Crystal & Space group & System & Method & Formation energy [eV per atom] & experimental value \\
\hline
lutetium iron carbide Lu$_2$Fe$_{24}$C & P4/mmm, no. 123 & - & r2SCAN & 0.00 & - \\
Ba$_2$SbI & Fm$\bar{3}$m, no. 225 & - & r2SCAN & -1.57 & - \\
sodium gold selenide NaAuSe & Cmcm, no. 63 & - & r2SCAN & -0.72 & - \\
zirconium titanium boride Zr$_2$TiB$_6$ & P6/mmm, no. 191 & - & r2SCAN & -1.06 & - \\
lithium palladium chloride LiPdCl$_3$ & R3c, no. 161 & - & r²SCAN+rVV10 & -1.23 & - \\
Sc$_3$MnCo$_4$ intermetallic & Im$\bar{3}$m, no. 229 & - & r2SCAN & -0.24 & - \\
potassium gallium ruthenium oxide KGaRu$_2$O$_6$ & C2/m, no. 12 & - & r²SCAN+rVV10 & -1.47 & - \\
PaPo2 & P4/nmm & no spin & r²SCAN+rVV10 & -0.39 & - \\
Ag$_2$VO$_6$P & C2/m, no. 12 & - & PBE & -1.62 & - \\
La3Ir2Pt & R-3c & - & r2SCAN & -0.97 & - \\
thallium mercury fluoride Tl$_2$HgF$_6$ & P4/nmm, no. 129 & - & r2SCAN & -1.81 & - \\
BaCeO3 & Pnma & - & r2SCAN & -3.33 & formation enthalpy = -1686.5 kJ/mol (298.15 K, calorimetry) \\
manganese rhodium hydride MnRh$_2$H & Pnma, no. 62 & - & r2SCAN & -0.24 & - \\
sodium copper nitride Na$_2$CuN & C2/c, no. 15 & - & HSE06 & 0.06 & - \\
CaRh$_2$ intermetallic & Fd$\bar{3}$m, no. 227 & - & PBE & -0.40 & - \\
gadolinium osmium oxide Gd$_2$OsO$_7$ & P$\bar{1}$, no. 2 & - & r2SCAN & -2.31 & - \\